DFT results

r²SCAN + spin-orbit coupling gives GaGeSe [R-3m] (remark: The undoped crystal's own electrons and holes change the coefficient by 10 μV/K or more up to 10¹⁸ per cm³ at 900 K, and the second set's often at heavier doping and lower temperature too. Those values hang on the gap, and on giving electrons and holes the same relaxation time. r2SCAN usually makes a gap too narrow. HSE06 gives these bands a gap of 0.98 eV) an intrinsic Seebeck coefficient at 600 K of -260 uV/K and an intrinsic Seebeck coefficient at 900 K of -193 uV/K. r²SCAN + spin-orbit coupling gives NdIrSi3 [I4mm] (remark: The undoped crystal's own electrons and holes change the coefficient by 10 μV/K or more up to 10²¹ per cm³ at 300 K, up to 10²¹ at 600 K and up to 10²¹ at 900 K, and the second set's often at heavier doping and lower temperature too. Those values hang on the overlap, and on giving electrons and holes the same relaxation time. In the DFT code and without spin-orbit coupling, HSE06 gives these bands no gap) a thermoelectric power of the undoped crystal parallel to the a axis at 300 K of 1 uV/K, a thermoelectric power of the undoped crystal parallel to the a axis at 600 K of 2 uV/K, a thermoelectric power of the undoped crystal parallel to the a axis at 900 K of 2 uV/K, a Seebeck tensor component Scc at 300 K without doping of 3 uV/K, a Seebeck tensor component Scc at 600 K without doping of 7 uV/K and a Seebeck tensor component Scc at 900 K without doping of 13 uV/K.